compound, space group, case, functional, total magnetic moment per atom [μB/atom]
LiMnAs, P4/nmm, -1% biaxial strain in the (100) plane, LDA, 0.00
Co7 Ni2, "Immm, #71", (100) in-plane biaxial strain of +2%, N12, 1.36
anti-ThCr2Si2-type Dy₂BiO₂, -, at a pressure of 2.5 GPa, PBEsol+SOC, 1.93
Co1 Cu1, "P4/nmm, #129", at a pressure of 10 GPa, PBEsol+SOC, 0.74
Co1 Ti4 Zr1, "P4/mmm, #123", -, PBEsol+SOC, 0.00
Ba1 Mn1 Sb2, "P4/nmm, #129", -, HSE06, 0.00
Fe2 Ni3 Pd3, "Pm, #6", (001) in-plane biaxial strain of +1.5%, LDA (VWN), 1.04
Fe4 Pd3 Pt1, "C2/m, #12", -, WC, 1.65
Ag3 F7 Fe1, "Cmmm, #65", "[100], [001] shear strain component = +5.4%", HSE06, 0.36
Cs1 F6 Os1, "R-3m, #166", -, rSCAN, 0.38
TaRuCoGa, F-43m, -2% biaxial strain in the (111) plane, HSE06, 0.25
As1 Cr1 Se1, "Pca2₁, #29", ↑↓↑↓ spin order, LDA+U, 0.00
Co1 Ni4 Pd1, "Pmmm, #47", -, LDA, 0.76
Cr1 O8 Sn2 Ta1, "Immm, #71", -, HSEsol, 0.25
Co2 Mg1 Ta1, "Fm-3m, #225", using the MgTaRu₂ cell parameters, PBEsol, 0.25
MnRu5Ga4, P4/mmm, -, PBEsol+SOC, 0.21